Simulation summary

compound; symmetry; functional; elastic modulus C33 [GPa]; elastic modulus C44 [GPa]; ν_H; longitudinal acoustic velocity (polycrystalline average) [km s⁻¹]; transverse elastic wave velocity in the polycrystal [km s⁻¹]; Debye temperature from elastic wave velocities [K]
tetragonal Cu₄O₄SSc₄Se₃; P4mm, tetragonal; PBEsol; 140.5; 18.00; 0.342; 5.177; 2.537; 351.4